First-principles data

PBEsol predicts that ScIn$_{6}$GaN$_{8}$ [P3m1] has a lowest photon energy hν with α ≥ 10 μm⁻¹ of 2.155 eV, a 589 nm reflectivity of 22.64 %, a RI at 589 nm of 2.729, an extinction coefficient κ (λ = 589 nm) of 0.454, a RI at 193 nm of 1.989 and an extinction coefficient κ (λ = 193 nm) of 1.294.
rev-vdW-DF2 gives HfTi2S4Se2 [P-3m1] (on the lattice of HfZr2S4Se2) a lowest photon energy hν with α ≥ 10 μm⁻¹ of 1.073 eV, a 589 nm reflectivity of 32.53 %, a RI at 589 nm of 3.101, an extinction coefficient κ (λ = 589 nm) of 1.252, a RI at 193 nm of 1.440 and an extinction coefficient κ (λ = 193 nm) of 1.398.